First-principles data

BF$_{3}$ (P4$_{1}$2$_{1}$2, no. 92) was studied in r²SCAN+D4, where its lattice energy equals 32.2 kJ/mol.
Si$_{5}$Te$_{8}$I$_{2}$Br$_{2}$ (P1, no. 1) was studied in r²SCAN+D4, where its lattice energy equals 210.9 kJ/mol.
N$_{2}$IO$_{6}$Br (P1, no. 1) was studied in r²SCAN+D4, where its lattice energy equals 68.8 kJ/mol.
Within r²SCAN+rVV10, HBr phase III is found to have a lattice energy of 30.6 kJ/mol and a lattice energy without the dispersion term of 17.7 kJ/mol.
Within r²SCAN+D4, Pt$_{2}$COCl$_{4}$ (P$\bar{1}$, no. 2) is found to have a lattice energy of 176.0 kJ/mol.
Within r²SCAN+D4, GeH4 (I-43m) is found to have a lattice energy of 15.3 kJ/mol.
Within r²SCAN+D4, rhombohedral AsI3 (R-3) is found to have a lattice energy of 83.9 kJ/mol and a lattice energy without the dispersion term of 44.4 kJ/mol.
Within r²SCAN+D4, P2H4 (P21/c) is found to have a lattice energy of 42.8 kJ/mol.
Within r²SCAN+D4, GaCH3Cl2 (C2/m) is found to have a lattice energy of 88.6 kJ/mol.
GaHCl2 (C2/c) was studied in r²SCAN+D4, where its lattice energy equals 82.4 kJ/mol.